Simulation summary

## 3C-SiC (F-43m), Y on Si's site
r²SCAN results
remark: this charge state isn't settled
shortest Y–C separation, defect charge +1: 2.22 Å
yttrium displacement from the lattice site in the +1 charge state: 0.17 Å